First-principles data

At the LAK on r²SCAN geometries level, an O atom (bonded to 1 In and 2 Ga; to 2 In and 2 Ga without the defect; 3.73 Å from the defect) at an O vacancy (charge +2; the missing O was bonded to 3 In and 1 Zn; nearest metals Zn at 1.7 Å, In at 2.2 Å, In at 2.3 Å, Ga at 3.1 Å and Ga at 3.3 Å) in InGaZnO$_4$ with an amorphous structure (remark: such values missed their lab check; a learned potential made the glass; includes a lasting rearrangement of the glass) shows a C_Q(¹⁷O) of -2.59 MHz.